- gaseous Sn(dmae)2, name: bis(2-dimethylaminoethoxo)tin: ωB97M-V without VV10//ωB97X-D3(BJ) (remark: not checked against measurements) static isotropic electronic polarizability α_iso 24.8 Å3